Calculated properties

When cubic Fe (iron) in Im-3m, cubic ([111] tensile deformation with full transverse and shear relaxation) is calculated with PBEsol, the length of the most stretched Fe–Fe bond at 12.5% tensile strain is 2.716 Å, the length of the most stretched Fe–Fe bond at 15% tensile strain is 2.777 Å, the length of the most stretched Fe–Fe bond at 17.5% tensile strain is 2.837 Å, the length of the most stretched Fe–Fe bond at 20% tensile strain is 2.897 Å and the length of the most stretched Fe–Fe bond at 22.5% tensile strain is 2.958 Å.